DFT results

crystal & symmetry & system & theory & strain energy per atom [meV/atom] & mean in-plane normal stress in the tension-positive convention [GPa] \\
\hline
MgSc2C2 & P-6m2, no. 187 & +1% biaxial strain in (0001), no Poisson relaxation & revTPSS & 1.833 & 2.373 \\